Computed values

- Pmc21 AlGaN2(010) [wurtzite (10-10)]/P-3m1 CaZn2P2(10-11) heterojunction: r2SCAN+rVV10 with HSE06 band edges valence offset (film less substrate) -1.99 eV, conduction offset (film less substrate) 0.903 eV